Computed values

DFT (r2SCAN) predicts that Y(Hf) in a sheet of Hf3S4Se2 (1 in 12) (remark: doubtful) has a substitutional energy of 0.21 eV.
r2SCAN+D3(BJ) predicts that the (010) surface of orthorhombic SrCaMgP2 in #36 (8.2 Å film) has an IP of 2.91 eV.